Calculated properties

1. SnSiO4 (space group I-4), F substituting for O, 12.5% F: HSE06@PBE (remark: doubtful) calculated max. energy gap near EF 1.692 eV